Simulation summary

crystal & system & theory & remark & cross-section at the top of the only O K-edge NEXAFS peak [Mb] \\
\hline
amorphous InGaZnO4 & mean spectrum of 8 random O atoms, defect-free, quenched sample 4, 1 eV broadening, energy scale calibrated to ZnO's measured peak & LAK with a full core hole on r2SCAN geometries & not checked against measurements; a learned potential made the glass & 0.94 \\